Computed values

PBEsol gives the band of the C-H stretch of CH bonded to two C and Ru (5 modes per cell) at the reacting site before the step O-H* + O-Ru(C5H5)* → (O)2Ru* + CpH (earlier: RuCp2 binds at O-H and loses Cp as CpH) on amorphous SiO2 with a surface OH density of 4.1 nm⁻² (1.5 nm² cell) (remark: one small patch, and a learned potential made the glass) an average length of the stretching bonds of 1.092 Å.